First-principles data

Formula; System; Method; Remark; Result
bare Pt(111) slab; "HfCl4 adsorbed on a full inhibitor layer of ethanol (bound by EtOH → C2H5O* + ½ H2; 4.2 per nm²), less one molecule per cell,, A = 1.67 nm² per cell"; r2SCAN+rVV10; -; "shortest adsorbate–surface Cl–Pt distance (Cl of the adsorbate, Pt of the surface) 2.48 angstrom; shortest distance from the molecule's Hf to an inhibitor's O 2.18 angstrom; height of the precursor Hf atom above the topmost heavy atom of the undisturbed layer 1.0 angstrom; sum of the Bader net atomic charges over the adsorbed molecule 0.05 e"
oxygen vacancy (V_O) in amorphous gallium zinc oxide with Ga:Zn = 1:1; structure 5, 162 atoms per cell, E_F = E_C, μ = ½E(O2); HISS; "a learned potential made the glass; not checked against measurements; corrected for the glass's own relaxation"; "E_f at the most stable site (q = +2) 4.41 eV; E_f at the most stable site (q = 0) 3.32 eV"